InPt2Ti2Sb (space group I-42d, No. 122)
functional: PBEsol
remark: doubtful
low-frequency dielectric constant: 26.5

TaZr3Ga2 (space group Fmm2)
functional: MACE-MPA-0 (machine-learned potential)
B_0: 107 GPa

CrRbS2 (space group R3m, No. 160)
functional: SevenNet-l3i5 (machine-learned potential)
mean atomic volume: 21.9 Å³/atom

AlB2-type TaB2 (space group P6/mmm, No. 191), -1% uniaxial strain along [11-20]
functional: r2SCAN
density of states within about 0.2 eV of the Fermi energy: 0.332 states/eV per atom
average Fermi velocity: 9.013 10⁵ m/s
energy relative to the unstrained structure: 1.510 meV atom⁻¹
σ (uniaxial, tension positive): -5.681 GPa

Mg6Ir2Rh (space group P-3m1)
functional: PET-OMAD-S (machine-learned potential)
elastic tensor component C44: 38.04 GPa
Poisson's ratio (Hill): 0.283
longitudinal sound velocity v_l (polycrystalline): 4.587 km s⁻¹
polycrystalline shear wave velocity: 2.521 km s⁻¹
θ_D from the mean sound velocity: 330.2 K

hcp Ir (space group P63/mmc), +3.6% biaxial strain in the (11-20) plane
functional: PBEsol
lowest optical phonon frequency at Γ (imaginary shown as negative): 103.3 1/cm

In3CdNa2Ba6 (space group Immm, No. 71)
functional: HISS
computed E_g: 0.00 eV

HgNa2GeSe4 (space group I-42m, No. 121)
functional: r²SCAN+SOC
heat of formation: -0.72 eV/atom